First-principles data

Q: What does HSE06 give for the (100) face of Mg2CuInS4 in #121 (14.0 Å film)?
A: The theoretical band gap is 2.27 eV.

Q: What does r2SCAN give for a film, in (100) orientation, of CaZn2GaAl (about 10 Å thick ({100} on the underlying tetragonal axes), with In for the outermost Al) (remark: doubtful)?
A: The density of states N(E) averaged over approximately EF ± 0.2 eV is 0.361 states/eV per atom.

Task: estimate the rMS-RPBEl result for AlB2-type VB2 in P6/mmm.
Answer: density of states N(E) averaged over approximately EF ± 0.4 eV 0.375 states/eV per atom

Q: What does PET-OMat-S (machine-learned potential) give for the (11-20) face of cadmium monosulfide (CdS) in #160 (4.1 Å film)?
A: The γ_surf is 0.28 J m⁻².

Q: What does r2SCAN give for a neutral V_Al center (6-fold site) in SrLa2Ag2Al7 in #12 (36-atom cell)?
A: The density of states N(E) averaged over approximately EF ± 0.4 eV is 0.448 states/eV per atom.

Task: estimate the PET-MAD-S 1.6 (machine-learned potential) result for a Ca_Ba center in Ba2WInO6 in #225 (1 in 8).
Answer: energy of substitution 0.98 eV

Q: What does r2SCAN give for a neutral V_Te center (site 3 of 5) in Cd2Hg4STe5 in #156 (36-atom cell)?
A: The theoretical E_LUMO − E_HOMO is 0.093 eV.

Task: estimate the HISS result for the (110) face of Sc4AuSe3 in #13 (9.8 Å film).
Answer: work function 3.16 eV

Task: estimate the PBEsol result for MgLaRhGe2 in #119.
Answer: ΔHf -0.74 eV/atom

Q: What does r2SCAN give for a Sn_Si center (site 5 of 5) in Si5C7 in #6 (1 in 20)?
A: The lattice parameter a is 5.338 Å, the unit-cell parameter b is 3.033 Å, the c lattice constant is 7.539 Å, the average of the 3 shortest interatomic distances from the doping site is 2.083 Å and the lattice volume change on a per-atom basis is 1.982 %.

Q: What does r2SCAN give for a neutral V_Co center (site 1 of 4) in WCo4NiSi9 in #160 (45-atom cell)?
A: The average nearest-neighbor outward relaxation at the defect site is -0.040 Å and the maximum atomic displacement in the host lattice is 0.051 Å.

Task: estimate the PET-OMat-S+D3(BJ) (machine-learned potential) result for a neutral In vacancy (site 1 of 4) in In4AlP2As3 in Cm (30-atom cell, from the pure elements) (remark: doubtful: this method may have relaxed the cell to another structure than the given one).
Answer: formation energy 3.74 eV

Q: What does HSE06 give for B2 YbIr?
A: The theoretical band gap is 0.00 eV.

Task: estimate the rev-vdW-DF2 result for a free-standing 2D crystal of TaWS3Se in #6 (3 layers) (remark: doubtful).
Answer: work function 5.71 eV

Task: estimate the LDA result for Sn2Ge4Te7 in #166.
Answer: density of states N(E) averaged over approximately EF ± 0.4 eV 0.436 states/eV per atom

Task: estimate the PBEsol result for a film, in (001) orientation, of Fe2Co (about 12 Å thick ({110} on the underlying cubic axes)).
Answer: lattice parameter a 2.787 Å, unit-cell parameter b 3.970 Å, average nearest-neighbor distance ⟨dNN⟩ 2.395 Å and distance between the outermost atomic planes 9.816 Å